We ran r2SCAN+rVV10 on a single In adatom on Ag(100) and found that its nearest Ag neighbor distance in the transition-state geometry of the most favorable hop is 2.74 Å, its elevation above the unadsorbed surface's outermost atom at the activated state of the easiest hop is 2.24 Å, its net Bader charge at the saddle point of the lowest-energy hopping path is 0.37 e and its abs(μ_spin) on the adatom (Hirshfeld, easiest-hop saddle) is 0.00 μB.
We ran PBEsol on a single Co adatom on a coherently strained Ag bilayer on a substrate of Pt(111) (remark: the added element's arrangement is assumed) and found that its d(ad–Ag), shortest, most stable site is 2.52 Å, its height above the topmost atom of the clean surface at the most stable adsorption site is 1.90 Å, its net Bader charge at the lowest-energy adsorption site is 0.25 e, its size of the adatom's Hirshfeld spin moment at its lowest-energy binding site is 2.13 μB and its hcp−fcc hollow-site energy difference is 0.014 eV.